{"compound": "Cu substituting for Si at the symmetric Σ3 [1-10] tilt grain boundary with (111) boundary plane in fluorite NiSi2", "system": "substituting on the most open Si site, one solute atom per 0.88 nm²", "method": "r²SCAN", "remark": "not checked against measurements", "E_seg relative to a substitutional site in bulk NiSi2 (negative if bound) [eV]": 1.98}